Computed values

Q: What does rVV10 give for krypton (P6$_{3}$/mmc, no. 194) (+1% strain applied along the [1$\bar{1}$00] axis)?
A: The V/N is 42 A^3/atom.